Simulation summary

| compound | space group | case | theory | result |
|---|---|---|---|---|
| orthorhombic Y$_2$Pt$_2$Ga | Immm | - | r2SCAN meta-GGA | nearest neighbours (Pt–Ga) 2.62 Å; nearest neighbours (Y–Pt) 2.94 Å |
| monoclinic Hf$_2$CoSb | P2$_1$/m | Mössbauer signal from 121Sb nuclei | r2SCAN meta-GGA | isomer shift against InSb (Sb) 2.25 mm/s; quadrupole coupling (Sb) 0.85 mm/s; field gradient Vzz (Sb) -1.94 ×10²¹ V/m²; field gradient's asymmetry (Sb) 0.25 |
| cubic Ce$_2$Zr$_2$O$_7$ | Fd$\bar{3}$m | - | r2SCAN+U | mean Bader basin volume (Ce) 17.6 Å³; mean Bader basin volume (Zr) 10.1 Å³; mean Bader basin volume (O) 14.3 Å³ |
| BaCaSe2 | P4/nmm | - | r2SCAN+rVV10 | energy above hull 78 meV/atom; cohesive energy 4.75 eV/atom; density 4.44 g/cm³ |
| monoclinic Gd$_2$Hf$_2$O$_7$ | C2/m | - | r2SCAN meta-GGA | sizes of spin moments (with spin-orbit coupling, Gd) 6.80 μB |
| monoclinic RbKTl$_2$Br$_4$ | P2/m | - | r2SCAN+rVV10 | hole mass (at 8° from the normal to the bc plane) 2.1 m_e; hole mass (along b) 3.4 m_e; hole mass (at 8° from c) 4.0 m_e |
| triclinic C$_8$H$_9$BrOS | P$\bar{1}$ | - | r2SCAN+rVV10 | mean Bader charge (C) 0.08 e; mean Bader charge (H) 0.07 e; mean Bader charge (O) -1.05 e; mean Bader charge (S) -0.05 e; mean Bader charge (Br) -0.18 e |
| triclinic K$_3$TiO$_3$(NH$_2$) | P$\bar{1}$ | - | r2SCAN meta-GGA | energy above hull 20 meV/atom; cohesive energy 4.26 eV/atom; density 2.48 g/cm³ |
| monoclinic V$_2$Se$_3$ | P2$_1$/m | - | r2SCAN meta-GGA | net magnetic moment 0.00 μB per atom |
| triclinic AgSF | P$\bar{1}$ | - | r2SCAN meta-GGA | bulk modulus 48 GPa |
| orthorhombic Y$_3$Ni$_2$Cu$_9$ | Immm | - | r2SCAN meta-GGA | reflectance (450 nm) 55 %; reflectance (550 nm) 58 %; reflectance (633 nm) 64 %; reflectance (650 nm) 64 % |
| NASICON-type AgHf$_2$(PO$_4$)$_3$ | - | - | r2SCAN meta-GGA | mean Bader basin volume (Ag) 22.6 Å³; mean Bader basin volume (Hf) 9.8 Å³; mean Bader basin volume (P) 2.8 Å³; mean Bader basin volume (O) 16.5 Å³ |
| tetragonal Ti$_4$AgAu | P4/mmm | - | r2SCAN meta-GGA | mean Bader basin volume (Ti) 13.6 Å³; mean Bader basin volume (Ag) 22.1 Å³; mean Bader basin volume (Au) 23.0 Å³ |
| monoclinic MnSeO$_4$·H$_2$O | C2/c | - | HSE06 hybrid DFT | sizes of the largest moments within atomic spheres (Mn) 4.24 μB |
| MgPdPtZn | I-4m2 | - | r2SCAN meta-GGA | mean Bader basin volume (Mg) 5.0 Å³; mean Bader basin volume (Pd) 18.9 Å³; mean Bader basin volume (Pt) 23.0 Å³; mean Bader basin volume (Zn) 11.8 Å³ |
| Cs2Pb(NO3)2Cl2 | I41/amd | - | r2SCAN meta-GGA | electrons per atom (filled shells, N 2p) 1.8; band centre from the valence band top (filled shells, N 2p) -8.42 eV; electrons per atom (filled shells, Cl 3p) 5.6; band centre from the valence band top (filled shells, Cl 3p) -2.01 eV; electrons per atom (filled shells, O 2p) 4.5; band centre from the valence band top (filled shells, O 2p) -3.82 eV |